| compound | symmetry | case | functional | remark | result |
|---|---|---|---|---|---|
| ferroelectric orthorhombic HfO2 | - | substitutional lanthanum impurity at the hafnium site adjacent to a substitutional carbon impurity at the oxygen site (La_Hf–C_O), most favourable atomic arrangement for each defect charge | DFT-r2SCAN | not checked against measurements | relaxation volume (charge 0) 17.2 Å³ |
| zinc-blende GaSb | F-43m, No. 216 | substitutional tellurium impurity at the antimony site adjacent to a gallium antisite on the antimony site (Te_Sb–Ga_Sb), most favourable atomic arrangement for each defect charge | DD-r2SCAN | not checked against measurements | relaxation volume (charge -1, Fermi level at the valence band top) -5.2 Å³; relaxation volume (charge -1, Fermi level at the conduction band bottom) -28.4 Å³; slope of the formation energy with tensile biaxial strain in the (001) plane (charge -1, Fermi level at the valence band top, minimum over orientations) 19 meV/%; slope of the formation energy with tensile biaxial strain in the (001) plane (charge -1, Fermi level at the valence band top, maximum over orientations) 24 meV/%; slope of the formation energy with tensile strain under uniaxial stress along [110] (charge -1, Fermi level at the valence band top, minimum over orientations) 8 meV/%; slope of the formation energy with tensile strain under uniaxial stress along [110] (charge -1, Fermi level at the valence band top, maximum over orientations) 11 meV/% |
| 4H-SiC | - | substitutional chlorine impurity at the carbon site adjacent to a carbon antisite on the silicon site (Cl_C–C_Si), most favourable atomic arrangement for each defect charge | DFT-r2SCAN | not checked against measurements | relaxation volume (charge +2, Fermi level at the valence band top) 2.5 Å³; relaxation volume (charge +2, Fermi level at the conduction band bottom) 3.2 Å³; slope of the formation energy with tensile biaxial strain in the (001) plane (charge +2, Fermi level at the valence band top) -187 meV/%; slope of the formation energy with tensile strain under uniaxial stress along [100] (charge +2, Fermi level at the valence band top, minimum over orientations) -117 meV/%; slope of the formation energy with tensile strain under uniaxial stress along [100] (charge +2, Fermi level at the valence band top, maximum over orientations) 10 meV/% |
| diamond cubic Si | - | nickel interstitial adjacent to a selenium substitutional (Ni_i–Se_Si), most favourable atomic arrangement for each defect charge | DFT-HSE06 | - | relaxation volume (charge +1, Fermi level at the valence band top) 10.1 Å³; relaxation volume (charge +1, Fermi level at the conduction band bottom) 7.2 Å³; slope of the formation energy with tensile biaxial strain in the (001) plane (charge +1, Fermi level at the valence band top, minimum over orientations) -100 meV/%; slope of the formation energy with tensile biaxial strain in the (001) plane (charge +1, Fermi level at the valence band top, maximum over orientations) -33 meV/%; slope of the formation energy with tensile strain under uniaxial stress along [110] (charge +1, Fermi level at the valence band top, minimum over orientations) -49 meV/%; slope of the formation energy with tensile strain under uniaxial stress along [110] (charge +1, Fermi level at the valence band top, maximum over orientations) -1 meV/% |
| beta-Si3N4 | - | substitutional carbon impurity at the silicon site adjacent to a substitutional carbon impurity at the nitrogen site (C_Si–C_N), most favourable atomic arrangement for each defect charge | DFT-HSE06 | not checked against measurements | relaxation volume (charge -1, Fermi level at the valence band top) -1.5 Å³; relaxation volume (charge -1, Fermi level at the conduction band bottom) -3.7 Å³; slope of the formation energy with tensile biaxial strain in the (001) plane (charge -1, Fermi level at the valence band top) -78 meV/%; slope of the formation energy with tensile strain under uniaxial stress along [100] (charge -1, Fermi level at the valence band top, minimum over orientations) -75 meV/%; slope of the formation energy with tensile strain under uniaxial stress along [100] (charge -1, Fermi level at the valence band top, maximum over orientations) 45 meV/% |
| zinc-blende InP | - | missing phosphorus atom adjacent to a substitutional nitrogen impurity at the phosphorus site (V_P–N_P), at the lowest point of the migration energy curve | DFT-PBEsol | a rival form or path lies close; the same calculation in r2SCAN missed its lab check | relaxation volume (charge -1, Fermi level at the valence band top) -49.6 Å³; relaxation volume (charge -1, Fermi level at the conduction band bottom) -62.5 Å³ |
| sinoite (Si2N2O) | - | substitutional phosphorus impurity at the silicon site adjacent to a substitutional boron impurity at the silicon site (P_Si–B_Si), most favourable atomic arrangement for each defect charge | DFT-r2SCAN | not checked against measurements | relaxation volume (charge 0) -7.5 Å³; slope of the formation energy with tensile biaxial strain in the (001) plane (charge 0) 21 meV/%; slope of the formation energy with tensile strain under uniaxial stress along [100] (charge 0) -62 meV/% |
| monoclinic Mo3Al8 | C2/m, No. 12 | missing molybdenum atom adjacent to the carbon interstitial (V_Mo–C_i), vacancy on the 4i Mo site, in a hole beside the vacant site, cell with β = 101° | DFT-r2SCAN | - | relaxation volume (220-site supercell) 3.6 Å³; distance from the defect atom to the nearest Al atom 2.00 Å; distance from the C defect atom to the center of the vacant site 2.10 Å |
| bixbyite Y2O3 | - | missing yttrium atom adjacent to a substitutional lanthanum impurity at the yttrium site (V_Y–La_Y), at the lowest point of the migration energy curve | DFT-PBEsol | a rival form or path lies close; not checked against measurements | relaxation volume (charge -3, Fermi level at the valence band top) 21.0 Å³; relaxation volume (charge -3, Fermi level at the conduction band bottom) 8.7 Å³ |
| cubic Nb | Im-3m, No. 229 | boron hopping between interstitial positions, at the top of the highest barrier on the 3D diffusion pathway, 4 Nb neighboring B | DFT-r2SCAN | rough, from a coarse k-mesh | relaxation volume 11.2 Å³ |
| Ge-I | - | bismuth substitutional adjacent to an arsenic substitutional (Bi_Ge–As_Ge), most favourable atomic arrangement for each defect charge | DFT-r2SCAN | the pair may not be bound | relaxation volume (charge +2, Fermi level at the valence band top) 22.2 Å³; relaxation volume (charge +2, Fermi level at the conduction band bottom) 37.1 Å³; slope of the formation energy with tensile biaxial strain in the (001) plane (charge +2, Fermi level at the valence band top) -129 meV/%; slope of the formation energy with tensile strain under uniaxial stress along [110] (charge +2, Fermi level at the valence band top, minimum over orientations) -65 meV/%; slope of the formation energy with tensile strain under uniaxial stress along [110] (charge +2, Fermi level at the valence band top, maximum over orientations) -61 meV/% |
| zinc-blende GaP | F-43m | interstitial Mo, in the lowest form on its migration path | DFT-PBEsol | not checked against measurements | relaxation volume (charge 0) 4.8 Å³ |
| WC | P-6m2 | interstitial Br, most stable site, Br takes a site of C and pushes that atom out, Br next to 6 W and 9 C, host C displaced off the lattice sites | DFT-r2SCAN | rough, from a coarse k-mesh | relaxation volume 20.4 Å³ |
| monoclinic ZrO2 | P21/c, No. 14 | missing oxygen atom adjacent to a substitutional strontium impurity at the zirconium site (V_O–Sr_Zr), most favourable atomic arrangement for each defect charge | DFT-r2SCAN | not checked against measurements | relaxation volume (charge -1, Fermi level at the valence band top) 8.2 Å³; relaxation volume (charge -1, Fermi level at the conduction band bottom) 8.1 Å³ |
| alpha-quartz SiO2 | P3221 | As on Si's site next to Ga on Si's site, in its lowest form at each charge | DFT-HSE06 | not checked against measurements | relaxation volume (charge 0) 3.8 Å³; slope of the formation energy with tensile biaxial strain in the (001) plane (charge 0) -12 meV/%; slope of the formation energy with tensile strain under uniaxial stress along [100] (charge 0, minimum over orientations) -20 meV/%; slope of the formation energy with tensile strain under uniaxial stress along [100] (charge 0, maximum over orientations) 15 meV/% |
| sphalerite (ZnS) | - | substitutional aluminum impurity at the zinc site adjacent to a substitutional silver impurity at the zinc site (Al_Zn–Ag_Zn), most favourable atomic arrangement for each defect charge | DFT-HSE06 | not checked against measurements | relaxation volume (charge 0) 7.2 Å³; slope of the formation energy with tensile biaxial strain in the (001) plane (charge 0, minimum over orientations) -32 meV/%; slope of the formation energy with tensile biaxial strain in the (001) plane (charge 0, maximum over orientations) -26 meV/%; slope of the formation energy with tensile strain under uniaxial stress along [110] (charge 0, minimum over orientations) -17 meV/%; slope of the formation energy with tensile strain under uniaxial stress along [110] (charge 0, maximum over orientations) -12 meV/% |
| cubic HfC | Fm-3m, No. 225 | fluorine interstitial (F_i), ground-state site, kick-out geometry with F on the C site, F neighbors: 6 Hf and 1 C, matrix C shifted off-lattice | DFT-r2SCAN | rough, from a coarse k-mesh | relaxation volume 9.9 Å³ |
| fluorite CaF2 | - | missing calcium atom adjacent to a substitutional nickel impurity at the calcium site (V_Ca–Ni_Ca), at the lowest point of the migration energy curve | DFT-HSE06 | a rival form or path lies close; not checked against measurements | relaxation volume (charge -2, Fermi level at the valence band top) 11.9 Å³; relaxation volume (charge -2, Fermi level at the conduction band bottom) -12.5 Å³ |
| periclase (MgO) | - | substitutional scandium impurity at the magnesium site adjacent to a substitutional fluorine impurity at the oxygen site (Sc_Mg–F_O), most favourable atomic arrangement for each defect charge | DFT-r2SCAN | the spin is unsure; not checked against measurements | relaxation volume (charge 0) 13.0 Å³ |
| β-Ga2O3 | C2/m | Si on Ga's site next to Zn on Ga's site, in its lowest form at each charge | DD-r2SCAN | not checked against measurements | relaxation volume (charge +1, Fermi level at the valence band top) -0.4 Å³; relaxation volume (charge +1, Fermi level at the conduction band bottom) 6.8 Å³ |
| cubic AlSc | Pm-3m, No. 221 | scandium vacancy diffusion, diffusion of a constituent element | DFT-r2SCAN | - | relaxation volume (in the lowest state) -10.7 Å³; relaxation volume (at the transition state) -1.2 Å³ |
| wurtzite GaN | P63mc, No. 186 | substitutional iron impurity at the gallium site adjacent to a substitutional boron impurity at the gallium site (Fe_Ga–B_Ga), most favourable atomic arrangement for each defect charge | DD-r2SCAN | not checked against measurements | relaxation volume (charge +1, Fermi level at the valence band top) -6.1 Å³; relaxation volume (charge +1, Fermi level at the conduction band bottom) -0.1 Å³; slope of the formation energy with tensile biaxial strain in the (001) plane (charge +1, Fermi level at the valence band top) 57 meV/%; slope of the formation energy with tensile strain under uniaxial stress along [100] (charge +1, Fermi level at the valence band top, minimum over orientations) -14 meV/%; slope of the formation energy with tensile strain under uniaxial stress along [100] (charge +1, Fermi level at the valence band top, maximum over orientations) 73 meV/% |
| cubic Au | Fm-3m, No. 225 | fluorine interstitial (F_i), ground-state configuration, F adjacent to 4 Au | DFT-r2SCAN | rough, from a coarse k-mesh | relaxation volume 18.4 Å³ |
| wurtzite AlN | P63mc, No. 186 | substitutional zinc impurity at the aluminum site adjacent to a substitutional titanium impurity at the aluminum site (Zn_Al–Ti_Al), most favourable atomic arrangement for each defect charge | DFT-HSE06 | not checked against measurements | relaxation volume (charge 0) 6.3 Å³; slope of the formation energy with tensile biaxial strain in the (001) plane (charge 0) -155 meV/%; slope of the formation energy with tensile strain under uniaxial stress along [100] (charge 0) -55 meV/% |